At the PBEsol on r²SCAN+rVV10 geometries level, a vacuum-separated ZrO$_{2}$ ($\bar{1}$11) slab containing 6 cation layers and constructed from the monoclinic structure (space group P21/c) (with 2 H2O taken up on each face, doped with 1 Ti for Zr per 44 Å² cell, dopants in the middle layers) (remark: not checked against measurements; sensitive to the arrangement of H) shows a vacuum-level step change abs(ΔE$_{vac}$(doped) − ΔE$_{vac}$(undoped)) of 0.07 eV. According to LDA on r²SCAN+rVV10 geometries, a free-standing (-111) film of 6 cation layers cut from monoclinic (P21/c) ZrO2 (with 2 H2O taken up on each face, doped with 2 Y for Zr and 1 O vacancy per 44 Å² cell, dopants in the middle layers) (remark: not checked against measurements; sensitive to the arrangement of H) has a vacuum-level step change abs(ΔE$_{vac}$(doped) − ΔE$_{vac}$(undoped)) of 0.39 eV.